DFT results

Calculations on the (0001) surface of CdPbO3 (space group R-3) (10.0 Å film) with LDA yield a calculated smallest direct gap of 0.581 eV.

With r2SCAN+SOC, we obtain for Bi substituting for Ge (Bi_Ge) in tetragonal ZrNiGe (space group P4/nmm, #129) (1 of 8 replaced) a substitutional energy of 1.8 eV.

With r²SCAN, we obtain for a neutral Rb-on-Cs antisite defect (Rb_Cs) in tetragonal CsRbTe (space group P4/nmm, #129) (simulation box of 24 atoms) a mean outward NN displacement Δr around the defect of -0.052 Å and a maximum host-atom displacement Δr_max of 0.052 Å.

With HSE03, we obtain for hexagonal ZrNi2Zn3 (space group P6/mmm, #191) an electronic density of states near the Fermi level (within about 0.4 eV) of 0.481 states/eV per atom.